Simulation summary

- AuAgIn2Sn6 (space group C2): PBEsol average of the 8 shortest interatomic distances from the Ag site 2.863 angstrom
- AgAuF4 (space group I4/mcm), on the lattice of NaAuF4: PBE average of the 8 shortest interatomic distances from the Ag site 2.509 angstrom
- AgMgHBr₂ (space group P2/m): PBEsol average of the 8 shortest interatomic distances from the Ag site 3.184 angstrom